Calculated properties

When In on Ga's site next to a vacancy of N in wurtzite GaN (P63mc) (charge 0, spin 1/2, about Cs symmetry, nucleus: Ga with 3 N at 1.93 to 1.97 Å, 3.32 Å from the atom with the most spin, mean of 2 alike) is calculated with r2SCAN on HSE06 geometries, the nuclear quadrupole coupling constant (NQCC) of gallium-69 is 33.4 MHz and the Voronoi spin population of the atom is 0.124 electrons.